hexagonal La2O3, O vacancy complexed with La-site Al (VO–AlLa), charge +1, spin 1/2, on the O site with 6 La at a mean 2.73 Å, about Cs symmetry, nucleus: La with 7 O at 2.32 to 2.73 Å, 7.43 Å from the atom with the most spin, mean of 2 alike by HSE06 (remark: the isotropic part lacks core polarization) => A_iso(¹³⁹La) 10.9 MHz, ¹³⁹La dipolar hyperfine term A_dip (A∥ = A_iso + 2A_dip) 0.17 MHz